compound & space group & case & theory & remark & result \\
\hline
ordered AlAs0.75Sb0.25 & Pmm2 & neutral Sb_i center, 32-atom cell & TPSS & - & M_tot per cell 1.001 μB; largest local spin magnetic moment μ_spin 0.189 μB \\
ScYF6 & Fm-3m & Zr_Y center, 1 in 4 & r2SCAN & - & M_tot per cell 1 μB; largest local spin magnetic moment μ_spin 0.561 μB \\
NaMo3S3 & P63/m & Ag substituting for Na, 1 in 4 & PBE & doubtful & M_tot per cell 0.481 μB; largest local spin magnetic moment μ_spin 0.034 μB \\
Al2TiYO6 & R3 & Pb_Al center (site 1 of 2), 25% Pb & r2SCAN & - & M_tot per cell 1 μB \\
BN & Cmc21 & neutral B_i center, under +1% of biaxial strain in the (11-20) plane, 32-atom cell & LDA & doubtful: the moment doesn't fit the electron count, so bands are partly filled on this k-mesh & M_tot per cell 0.749 μB; largest local spin magnetic moment μ_spin 0.130 μB \\
β-GaS & - & P_S center, 1 in 16 & PBEsol+D3 & doubtful: the moment doesn't fit the electron count, so bands are partly filled on this k-mesh & M_tot per cell 0.556 μB; largest local spin magnetic moment μ_spin 0.055 μB \\
Al2Ga3InP6 & P-4m2 & neutral Al_P center (site 1 of 3), 24-atom cell & PBE & doubtful: the moment doesn't fit the electron count, so bands are partly filled on this k-mesh & M_tot per cell 0.506 μB; largest local spin magnetic moment μ_spin 0.234 μB \\
β-Ge3N4 & P63/m & neutral F_i center, 28-atom cell & LDA & doubtful & M_tot per cell 0.000 μB; largest local spin magnetic moment μ_spin 0.000 μB \\
ZnSiCl6 & R-3 & neutral v_Zn center, 32-atom cell & PBE & - & M_tot per cell 1.996 μB; largest local spin magnetic moment μ_spin 0.069 μB \\
ZrGe3Si2N8 & Imm2 & Ga substituting for Ge (6-fold site), 1 in 6 & PBEsol & doubtful: the moment doesn't fit the electron count, so bands are partly filled on this k-mesh & M_tot per cell 0.834 μB; largest local spin magnetic moment μ_spin 0.063 μB \\
calcite-type ZnCO3 & - & neutral v_C center, 40-atom cell & LDA & - & M_tot per cell 3.99 μB; largest local spin magnetic moment μ_spin 0.932 μB \\
BiSb3Se6 & - & Sn_Sb center (site 1 of 3) in a sheet, 1 in 6 & PBEsol & doubtful: the moment doesn't fit the electron count, so bands are partly filled on this k-mesh & M_tot per cell 0.775 μB; largest local spin magnetic moment μ_spin 0.109 μB \\
AlS & P63mc & Sb_S center (site 1 of 4), 1 in 24 & r2SCAN+D3(BJ) & - & M_tot per cell 1 μB; largest local spin magnetic moment μ_spin 0.197 μB \\
Ti2N2ClBr & Pmm2 & Te substituting for Br, 1 in 4 & r2SCAN & doubtful & M_tot per cell 1 μB \\
ordered GaTe0.5Se0.25S0.25 & P3m1 & Ge_Ga center (site 1 of 4), 1 in 16 & PBE+D3(BJ) & doubtful: the moment doesn't fit the electron count, so bands are partly filled on this k-mesh & M_tot per cell 0.556 μB; largest local spin magnetic moment μ_spin 0.074 μB \\
CuPt-ordered InGaSb2 & R3m & neutral Ga-on-Sb antisite (next to 1 Ga and 3 In), 28-atom cell & revPBE+D3(BJ) & doubtful & M_tot per cell 0.249 μB; largest local spin magnetic moment μ_spin 0.029 μB \\
Y2TaNbO8 & C2 & Hf substituting for Y (site 2 of 2), 1 in 4 & r2SCAN & - & M_tot per cell 1 μB; largest local spin magnetic moment μ_spin 0.392 μB \\
AlGa4InN6 & P3m1 & Fe_Ga center (site 2 of 4), 25% Fe & r2SCAN & doubtful: the moment doesn't fit the electron count, so bands are partly filled on this k-mesh & M_tot per cell 4.654 μB; largest local spin magnetic moment μ_spin 3.757 μB \\
CdI2-type MgCl2 & - & S_Cl center, under +1% of biaxial strain in the (0001) plane, 1 in 36 & PBEsol+D3(BJ) & - & M_tot per cell 1 μB; largest local spin magnetic moment μ_spin 0.769 μB \\
ScLuSi2O7 & C2 & neutral Lu_i center, 33-atom cell & r2SCAN+rVV10 & - & M_tot per cell 1 μB; largest local spin magnetic moment μ_spin 0.146 μB \\
cotunnite-type CaH2 & Pnma & Cu_Ca center, 1 in 8 & r2SCAN & - & M_tot per cell 0.999 μB; largest local spin magnetic moment μ_spin 0.332 μB \\
NbTaO5 & Pm & Hf_Ta center, 1 in 4 & r2SCAN & doubtful & M_tot per cell 0.001 μB; largest local spin magnetic moment μ_spin 0.000 μB \\
ordered W0.75Mo0.25O3 & P4 & substitutional vanadium impurity at the tungsten site (site 1 of 3), 1 in 6 & PBE & doubtful: the moment doesn't fit the electron count, so bands are partly filled on this k-mesh & M_tot per cell 0.573 μB; largest local spin magnetic moment μ_spin 0.108 μB \\
MoF3 & R-3c & Mn_Mo center, 1 in 8 & vdW-DF-cx & - & M_tot per cell 3 μB; largest local spin magnetic moment μ_spin 4.507 μB \\
Ga3AlN4 & Cmmm & C substituting for N (next to 1 Al and 5 Ga), 6.25% C & LDA & doubtful & M_tot per cell 0.167 μB; largest local spin magnetic moment μ_spin 0.037 μB \\
Zr3N2O3 & Cmc21 & C_N center (4-fold site), 25% C & PBEsol & - & M_tot per cell 1 μB; largest local spin magnetic moment μ_spin 0.217 μB \\
Rb2GeS3 & C2/m & Br substituting for S (site 1 of 3), 16.7% Br & AM05 & - & M_tot per cell 1 μB; largest local spin magnetic moment μ_spin 0.288 μB \\
WTiO5 & Pmc21 & neutral v_O center (site 5 of 5), 28-atom cell & PBE & doubtful & M_tot per cell 0.001 μB; largest local spin magnetic moment μ_spin 0.001 μB \\
ZnBa2TeO6 & Fm-3m & Au_Zn center, 1 in 4 & PBE & doubtful & M_tot per cell 1.074 μB; largest local spin magnetic moment μ_spin 0.462 μB \\
8H-SiC & P63mc & N substituting for C (site 1 of 4), 12.5% N & AM05 & doubtful & M_tot per cell 0.154 μB; largest local spin magnetic moment μ_spin 0.027 μB \\
AlGa5P3Sb3 & P3m1 & neutral v_Ga center (site 4 of 5), 36-atom cell & PBE & doubtful: the moment doesn't fit the electron count, so bands are partly filled on this k-mesh & M_tot per cell 2.108 μB; largest local spin magnetic moment μ_spin 0.167 μB \\
epsilon-MoO3 & - & F_O center (site 2 of 3), 1 in 24 & r2SCAN+rVV10 & doubtful: the moment doesn't fit the electron count, so bands are partly filled on this k-mesh & M_tot per cell 0.556 μB; largest local spin magnetic moment μ_spin 0.062 μB \\